r2SCAN+rVV10 gives lithium gold sulfide (LiAuS) (space group No. 67) a density of 6.98 g/cm^3, a signed distance to the hull of all other phases (positive above) of 17 meV per atom and an E_coh of 3.61 eV/atom.

r²SCAN gives rubidium manganese vanadium oxide (Rb2MnVO4) (space group No. 82) a density of 4.15 g/cm^3 and an E_coh of 4.77 eV/atom.

r2SCAN+rVV10 predicts that rubidium potassium sulfide (Rb3KS2) (space group No. 132) has a density of 2.70 g/cm^3, a signed distance to the hull of all other phases (positive above) of 15 meV per atom and an E_coh of 2.83 eV/atom.

r²SCAN gives Sc3Ni2CdAl3 intermetallic (space group No. 174) a density of 4.84 g/cm^3, an E_coh of 4.26 eV/atom and a density of states at the Fermi energy of 0.40 per eV per atom.

r2SCAN+U predicts that nickel rhodium oxide (NiRhO3) (space group No. 148) has a density of 6.88 g/cm^3, a signed distance to the hull of all other phases (positive above) of 78 meV per atom and a density of states at the Fermi energy of 0.59 per eV per atom.

r²SCAN gives 2H-AuAlO2 (space group No. 194) a density of 9.52 g/cm^3 and a signed distance to the hull of all other phases (positive above) of 9 meV per atom.

r²SCAN gives Ba3TiS5 (space group I4/mcm) a density of 4.10 g/cm^3, a signed distance to the hull of all other phases (positive above) of -6 meV per atom and an E_coh of 5.04 eV/atom.

r2SCAN+rVV10 predicts that lanthanum yttrium phosphide (LaY3P4) (space group No. 12) has a density of 4.59 g/cm^3, a signed distance to the hull of all other phases (positive above) of 18 meV per atom, an E_coh of 5.78 eV/atom and a density of states at the Fermi energy of 0.07 per eV per atom.

r²SCAN predicts that lutetium titanium tantalum boride (LuTiTaB6) (space group No. 183) (spin polarisation off) has a density of 9.15 g/cm^3, an E_coh of 6.94 eV/atom and a density of states at the Fermi energy of 0.13 per eV per atom.

r²SCAN gives LuBiGeWO8 (space group I-4) a density of 8.73 g/cm^3, a signed distance to the hull of all other phases (positive above) of 23 meV per atom and an E_coh of 5.79 eV/atom.

r²SCAN predicts that lutetium cobalt silicide (LuCoSi) (space group No. 62) has a density of 9.24 g/cm^3, a signed distance to the hull of all other phases (positive above) of -25 meV per atom, an E_coh of 5.29 eV/atom and a density of states at the Fermi energy of 0.58 per eV per atom.

r²SCAN predicts that mercury telluride (Hg9Te8) (space group No. 156) has a density of 7.78 g/cm^3, a signed distance to the hull of all other phases (positive above) of 53 meV per atom, an E_coh of 1.45 eV/atom and a density of states at the Fermi energy of 0.12 per eV per atom.

r²SCAN predicts that Li4Ca2MgSi2N6 (space group C2/m) has a density of 2.83 g/cm^3, a signed distance to the hull of all other phases (positive above) of -12 meV per atom and an E_coh of 4.49 eV/atom.

r²SCAN predicts that CsAgCl2 (space group R-3m) has a density of 3.97 g/cm^3 and an E_coh of 2.94 eV/atom.

PBE predicts that lanthanum nickel boride (LaNiB) (space group No. 198) has a density of 7.12 g/cm^3, a signed distance to the hull of all other phases (positive above) of 120 meV per atom, an E_coh of 5.39 eV/atom and a density of states at the Fermi energy of 0.40 per eV per atom.

r2SCAN+U gives manganese vanadium oxide (MnV2O5) (space group No. 1) a density of 4.70 g/cm^3 and a signed distance to the hull of all other phases (positive above) of 20 meV per atom.

r2SCAN+rVV10 gives Li2TeBr6 (space group P-31m) a density of 4.19 g/cm^3, a signed distance to the hull of all other phases (positive above) of -10 meV per atom and an E_coh of 2.63 eV/atom.

r²SCAN predicts that uranium iridium germanide (U3Ir4Ge4) (space group No. 71) has a density of 14.08 g/cm^3, an E_coh of 6.17 eV/atom and a density of states at the Fermi energy of 0.529 per eV per atom.

PBE predicts that RbLuS2 (space group R-3m) has a density of 5.07 g/cm^3, a signed distance to the hull of all other phases (positive above) of -171 meV per atom and an E_coh of 4.59 eV/atom.

r²SCAN gives Pr2Ta2O7Cl2 (space group No. 12) a density of 7.09 g/cm^3 and a signed distance to the hull of all other phases (positive above) of -17 meV per atom.

r²SCAN predicts that copper manganese oxide (CuMn7O12) (space group No. 1) has a density of 5.37 g/cm^3, a signed distance to the hull of all other phases (positive above) of 27 meV per atom and a density of states at the Fermi energy of 0.20 per eV per atom.

PBEsol predicts that Ca4Ag4Cd (space group I4/mmm) has a density of 4.93 g/cm^3 and a density of states at the Fermi energy of 0.51 per eV per atom.

r²SCAN predicts that calcium aluminum oxide (CaAl2O4) (space group No. 11) has a density of 3.48 g/cm^3 and an E_coh of 6.26 eV/atom. Measurements on CaAl2O4 (orthorhombic) find a density of 2.98 g/cm³ (single crystal).

PBE gives U2Au2Bi (space group I4/mmm) a density of 14.51 g/cm^3, a signed distance to the hull of all other phases (positive above) of 148 meV per atom, an E_coh of 4.28 eV/atom and a density of states at the Fermi energy of 1.88 per eV per atom.